First-principles data

1. InP [F-43m], interstitial F at the P core of the 30° Shockley partial, Burgers vector 1/6⟨112⟩, line along ⟨110⟩, glide plane (111), core structure: glide set, with its core atoms paired along the line, one defect per 16.7 Å of line: r²SCAN d_min(F–X) in bulk, X = any neighboring atom, charge state -1 2.41 Å, net charge on the fluorine atom from Löwdin population analysis, for the bulk defect with total charge -1 -0.54 e